Computed values

| Compound | Case | Functional | Remark | Result |
|---|---|---|---|---|
| amorphous Si₃N₄ film surface with NH₂ and NH site densities of 4.3 and 4.3 nm⁻², respectively | HfCl4 adsorbed on a full inhibitor layer of CF3COOH (bound by CF3COOH + NH2* → C2O2F3* + NH3; 3.4 per nm²), 1.16 nm² surface unit cell, gas-phase pressure of 10 Pa | transition-state theory on rev-vdW-DF2//r²SCAN+rVV10 | not checked against measurements; one patch of a glass that a learned potential made; the slab has a lower form; with estimated vibrations | log10 of the equilibrium fractional coverage by the intact molecule, ignoring reactions (250 °C) -8.2 |
| amorphous SiO2 with 4.1 OH per nm² | MoOCl4 adsorbed on a full inhibitor layer of trimethoxy(propyl)silane (bound by Si(nPr)(OMe)3 + H* → SiC5H13O2* + CH4O; 2.8 per nm²), 1.45 nm² cell, gas at 10 Pa | transition-state theory on r²SCAN+rVV10 | not checked against measurements; one patch of a glass that a learned potential made; the slab has a lower form; with estimated vibrations | log10 of the equilibrium fractional coverage by the intact molecule, ignoring reactions (400 °C) -9.6 |
| Ru(0001) (clean surface) | RuO4 adsorbed on a full inhibitor layer of isopropanol (bound by iPrOH → C3H7O* + ½ H2; 3.8 per nm²), 1.57 nm² surface unit cell, gas-phase pressure of 10 Pa | transition-state theory on optB88-vdW//r²SCAN+rVV10 | not checked against measurements; the inhibitors move aside, over an unknown barrier; with estimated vibrations | log10 of the equilibrium fractional coverage by the intact molecule, ignoring reactions (250 °C) 0.0 |
| W(110) (clean surface) | H2 adsorbed on a full inhibitor layer of butanethiol (bound by BuSH → C4H9* + S* + ½ H2; 2.7 per nm²), 1.48 nm² surface unit cell, gas-phase pressure of 10 Pa | transition-state theory on rev-vdW-DF2//r²SCAN+rVV10 | r2SCAN+rVV10 missed its lab check on layers' densities and losses | log10 of the equilibrium fractional coverage by the intact molecule, ignoring reactions (250 °C) -7.0 |